Computed values

crystal	theory	remark	Eth (thermochemical, 0 K) [eV]
gas-phase dissociative ionization e⁻ + SnMe(vinyl) → Sn(vinyl)⁺ + CH3 + 2 e⁻	ωB97M-V//ωB97X-D3(BJ)	not checked against measurements	9.08
ion-pair production in the gas phase (e + PO2Cl → PO2⁺ + Cl⁻ + e)	PBE0-D3(BJ)//ωB97X-D3(BJ)	not checked against measurements	10.88
ion-pair production in the gas phase (e + InF2I → InFI⁺ + F⁻ + e)	r²SCAN-D4//ωB97X-D3(BJ)	not checked against measurements	9.20
the gas-phase ion-pair formation e⁻ + MoCpH(CO)2 → MoCp(CO)2⁺ + H⁻ + e⁻	B2GP-PLYP-D3(BJ)//ωB97X-D3(BJ)	not checked against measurements; a ground state's spin is unsure	9.19